rutile titanium dioxide in P4₂/mnm, substitutional Os on the Ti site, charge +2, spin 1, about C2h symmetry, nucleus: Ti with 6 O at 1.90 to 2.10 Å, 3.65 Å from the atom with the most spin, mean of 2 alike / r2SCAN on HSE06 geometries (remark: hardly checked against measurements for such a metal; in a test radical the isotropic part was over 25% off the all-electron value) / A_iso(⁴⁷Ti) -1.93 MHz / axial component of the ⁴⁷Ti hyperfine tensor, (A∥ − a_iso)/2 -0.30 MHz